According to mBJ, CsPbBi (space group Pnma) has a calculated difference between the lowest direct gap and the fundamental band gap in mBJ of 0.11 eV.

According to mBJ, La<sub>2</sub>RuN<sub>3</sub> (space group Immm) has a calculated difference between the lowest direct gap and the fundamental band gap in mBJ of 0.02 eV.

According to mBJ, RbTlGe<sub>2</sub>Te<sub>3</sub> (space group P2<sub>1</sub>3) has a calculated difference between the lowest direct gap and the fundamental band gap in mBJ of 0.06 eV.